{"compound": "MoPtNi2 intermetallic", "space_group": "I-4m2", "method": "hybrid DFT (HSE06)", "remark": "doubtful: it includes the strain energy of another functional's geometry", "ΔH_f [eV per atom]": -0.10}
{"compound": "Ta2Nb2Ir5", "space_group": "Immm", "method": "TM", "remark": "doubtful: it includes the strain energy of another functional's geometry", "ΔH_f [eV per atom]": -0.53}
{"compound": "Sc3As2Se", "space_group": "Immm", "method": "hybrid DFT (HSE06)", "remark": "doubtful: it includes the strain energy of another functional's geometry", "ΔH_f [eV per atom]": -1.72}
{"compound": "Sc2Rh6B (scandium rhodium boride)", "space_group": "Fm-3m", "method": "hybrid DFT (HSE06)", "remark": "doubtful: it includes the strain energy of another functional's geometry", "ΔH_f [eV per atom]": -0.96}
{"compound": "Cs2La2SnPbF12", "space_group": "P3", "method": "rSCAN", "remark": "doubtful: it includes the strain energy of another functional's geometry", "ΔH_f [eV per atom]": -3.51}
{"compound": "RbHgF2Br", "space_group": "P21/m", "method": "PET-MAD-S 1.6 (machine-learned potential)", "ΔH_f [eV per atom]": -1.87}
{"compound": "Ca2CdO3 (calcium cadmium oxide)", "space_group": "Immm", "method": "DFT (r2SCAN)", "ΔH_f [eV per atom]": -2.58}
{"compound": "TiMo5Al2 intermetallic", "space_group": "P-4m2", "method": "hybrid DFT (HSE06)", "ΔH_f [eV per atom]": -0.27}
{"compound": "CsTiTe2 (cesium titanium telluride)", "space_group": "C2/c", "method": "r2SCAN+rVV10", "ΔH_f [eV per atom]": -1.09}
{"compound": "Zr3FeCu intermetallic", "space_group": "C2/m", "method": "DFT-PBEsol", "ΔH_f [eV per atom]": -0.13}
{"compound": "IrPd3As8 (iridium palladium arsenide)", "space_group": "R-3", "method": "hybrid DFT (HSE06)", "remark": "doubtful: it includes the strain energy of another functional's geometry", "ΔH_f [eV per atom]": -0.47}
{"compound": "Au4In3Sb (gold indium antimonide)", "space_group": "Pmm2", "method": "MS0", "ΔH_f [eV per atom]": -0.25}
{"compound": "Ca2PtO4 (calcium platinum oxide)", "space_group": "Pbam", "method": "vdW-DF-C09", "remark": "doubtful: it includes the strain energy of another functional's geometry", "ΔH_f [eV per atom]": -2.34}
{"compound": "Sr4NbSb3O14", "space_group": "Cm", "method": "DFT (r2SCAN)", "ΔH_f [eV per atom]": -2.53}
{"compound": "Ca3Zn9InGa2 intermetallic", "space_group": "Fmm2", "method": "optB88-vdW", "remark": "doubtful: it includes the strain energy of another functional's geometry", "ΔH_f [eV per atom]": -0.33}
{"compound": "PdFePt5 intermetallic", "space_group": "Cm", "method": "DFT-PBEsol", "ΔH_f [eV per atom]": -0.09}
{"compound": "Ba3Au intermetallic", "space_group": "R-3m", "method": "DFT-PBEsol", "ΔH_f [eV per atom]": -0.33}
{"compound": "Mn3Co5Ni2 intermetallic", "space_group": "P4mm", "method": "DFT-PBEsol", "remark": "not the ground state", "ΔH_f [eV per atom]": 0.03}
{"compound": "Sc6Se2TeS3", "space_group": "C2", "method": "DFT-PBEsol", "ΔH_f [eV per atom]": -1.73}
{"compound": "RuRhPt2Co2Al6", "space_group": "I4mm", "method": "DFT-PBEsol", "ΔH_f [eV per atom]": -0.83}
{"compound": "HfPd2Ag intermetallic", "space_group": "P4/mmm", "method": "r2SCAN+SOC", "ΔH_f [eV per atom]": -0.57}
{"compound": "Ca3N2 (calcium nitride)", "space_group": "P-3m1", "method": "DFT (LDA)", "ΔH_f [eV per atom]": -0.99, "experiment": "Ca3N2 (hexagonal): formation enthalpy -432 kJ/mol, or -0.895 eV/atom"}
{"compound": "HgZn2S3 (mercury zinc sulfide)", "space_group": "Fdd2", "method": "DFT (r2SCAN)", "ΔH_f [eV per atom]": -0.71}
{"compound": "MgB2F8", "space_group": "C2/m", "system": "2D form, 1-layer", "method": "PBEsol+D3(BJ)", "remark": "doubtful: it includes the strain energy of another functional's geometry", "ΔH_f [eV per atom]": -3.04}
{"compound": "CrNi4", "space_group": "I4/m", "method": "optB88-vdW", "remark": "doubtful: it includes the strain energy of another functional's geometry", "ΔH_f [eV per atom]": -0.02}
{"compound": "ZrTi6Ge4 (zirconium titanium germanide)", "space_group": "R-3m", "method": "hybrid DFT (HSE06)", "remark": "doubtful: it includes the strain energy of another functional's geometry", "ΔH_f [eV per atom]": -0.66}
{"compound": "BaAl2Ga2O7", "space_group": "P63/m", "method": "hybrid DFT (HSE06)", "ΔH_f [eV per atom]": -2.65}
{"compound": "Ga2Te4S", "space_group": "C2/m", "method": "HSE06+D3(BJ)", "remark": "doubtful: it includes the strain energy of another functional's geometry", "ΔH_f [eV per atom]": -0.17}
{"compound": "Co2PtNi2", "space_group": "C2/m", "method": "hybrid DFT (HSE06)", "remark": "doubtful: it includes the strain energy of another functional's geometry", "ΔH_f [eV per atom]": -0.18}
{"compound": "Ca2AgCu3P4 (calcium silver copper phosphide)", "space_group": "P-4m2", "method": "hybrid DFT (HSE06)", "remark": "doubtful: it includes the strain energy of another functional's geometry", "ΔH_f [eV per atom]": -0.50}
{"compound": "TiRu4Si3 (titanium ruthenium silicide)", "space_group": "Pmmm", "method": "DFT (r2SCAN)", "ΔH_f [eV per atom]": -0.75}
{"compound": "CsLiTeCl6", "space_group": "P312", "method": "r2SCAN+D3(BJ)-ATM+SOC", "remark": "doubtful: it includes the strain energy of another functional's geometry", "ΔH_f [eV per atom]": -1.43}